{"compound": "InBO3", "space_group": "No. 182", "method": "r²SCAN", "mass per unit volume [g/cc]": 5.42, "E_coh [eV/atom]": 5.66}
{"compound": "Y2Ni", "space_group": "P3m1", "method": "r²SCAN", "maximum local magnetic moment [μB]": 0.17, "magnetisation μ_0M [T]": 0.10, "unsigned degree of spin polarisation at E_F [%]": 16}
{"compound": "La6O2H2As5", "space_group": "No. 166", "system": "(0001)-oriented surface", "method": "r²SCAN+D4", "vacuum work function [eV]": 2.19}
{"compound": "CaO", "space_group": "No. 63", "method": "r²SCAN", "net spin moment [μ_B/atom]": 0.00}
{"compound": "IrAlO4", "space_group": "No. 65", "method": "r²SCAN", "average volume per atom [A^3/atom]": 9.8}
{"compound": "AlZnPd2", "space_group": "No. 225", "method": "r²SCAN", "mass per unit volume [g/cc]": 9.02, "decomposition energy (negative if stable) [meV per atom]": 12, "E_coh [eV/atom]": 4.06, "D(E_F) [per eV per atom]": 0.34}
{"compound": "Ga12SbP11", "space_group": "Cm", "method": "HSE", "calculated band-gap energy [eV]": 1.30}
{"compound": "In2PdRh", "space_group": "No. 225", "system": "neutral vacant palladium site", "method": "r²SCAN", "vacancy-induced Δμ_tot [μB]": 0.00}